First-principles data

When Zr2SnTiO8 (I-42m) is calculated with MACE-MPA-0 (machine-learned potential) (remark: doubtful: the cell is unstable against strain in DFT), the elastic constant C11 is 372.1 GPa, the elastic constant C12 is 134.9 GPa, the elastic constant C13 is 107.3 GPa, the elastic constant C33 is 240.2 GPa and the elastic constant C44 is 5.18 GPa.